Simulation summary

Compound  Space group  Functional  Formation enthalpy [eV per atom]
GeSiC2  P-4m2  GGA-PBEsol  0.1